Simulation summary

According to r²SCAN, Fe2Au3B (P21/m) has a density of 14.46 g/cm³, an energy above competing phases of 107 meV/atom, a cohesive energy of 4.31 eV/atom and a states at Fermi level of 0.41 per eV per atom.